First-principles data

NaZnPO4 [P21/c], F on O's site, site 4e at 0.42 0.17 0.07, in the growth that favours it most by r2SCAN with HSE06 band edges => defect formation enthalpy with the Fermi energy at midgap 0.67 eV